Calculated properties

tetragonal KCo2P2 in #139 by vdW-DF3-opt2 => density of states within about 0.2 eV of the Fermi level 0.476 states/eV per atom
orthorhombic ZrPd3Au2 in #65, +2% (001) biaxial strain, out-of-plane dimension fixed by LDA => density of states within about 0.2 eV of the Fermi level 0.353 states/eV per atom
Heusler TiCu2Al, +1.6% (001) biaxial strain, out-of-plane dimension fixed by HISS => density of states within about 0.2 eV of the Fermi level 0.325 states/eV per atom, mean Fermi velocity 6.743 10⁵ m/s, energy relative to the unstrained cell 6.356 meV/atom, mean in-plane stress, positive in tension 4.489 GPa
Zr3Ti3CuSe2 in P-62m by HISS => density of states within about 0.2 eV of the Fermi level 0.367 states/eV per atom
BaIr2As2 in I4/mmm by r2SCAN => density of states within about 0.2 eV of the Fermi level 0.518 states/eV per atom, Drude plasma energy (mean over directions) 4.154 eV, Drude plasma energy (in the basal plane) 4.092 eV, Drude plasma energy (along c) 4.274 eV, resistivity times mean free path, ρλ (mean over directions) 15.66 10⁻¹⁶ Ω m², resistivity times mean free path, ρλ (in the basal plane) 16.26 10⁻¹⁶ Ω m²
tetragonal YIrPO in #129 by LDA => density of states within about 0.2 eV of the Fermi level 0.237 states/eV per atom
tetragonal HfVAl6 in #123 by LDA => density of states within about 0.2 eV of the Fermi level 0.284 states/eV per atom
monoclinic RbCsPb2As2 in #12 by optB88-vdW => density of states within about 0.2 eV of the Fermi level 0.060 states/eV per atom
rhombohedral Ir3Ni in #166 by HSE06 => density of states within about 0.2 eV of the Fermi level 0.590 states/eV per atom, spin polarisation near the Fermi level -3.31 %, largest spin moment on one atom 1.150 μB
orthorhombic ZrCd2 in #70, keeping the ZrSn2 lattice by SCAN => density of states within about 0.2 eV of the Fermi level 1.052 states/eV per atom
rhombohedral RuPt2Al4 in #166, +1% uniaxial deformation along [0001] by PBEsol => density of states within about 0.2 eV of the Fermi level 0.262 states/eV per atom, energy relative to the unstrained cell 1.069 meV/atom, uniaxial stress, positive in tension 2.274 GPa
cubic Ti5Pt3 in #229 by TM => density of states within about 0.2 eV of the Fermi level 0.956 states/eV per atom
tetragonal FePd2Cu in #123 by r2SCAN+SOC => density of states within about 0.2 eV of the Fermi level 0.587 states/eV per atom, largest spin moment on one atom 3.313 μB, largest orbital moment on one atom, in size 0.055 μB
tetragonal FeNi3Al4 in #123 by SCAN => density of states within about 0.2 eV of the Fermi level 0.548 states/eV per atom
tetragonal MgAgZn in #107, keeping the MgRhZn lattice by HISS (remark: doubtful: the k-mesh, or the interpolation on it, may be too coarse) => density of states within about 0.2 eV of the Fermi level 0.225 states/eV per atom, mean Fermi velocity 11.36 10⁵ m/s
TaPd6Al in P4/mmm by AM05 => density of states within about 0.2 eV of the Fermi level 0.121 states/eV per atom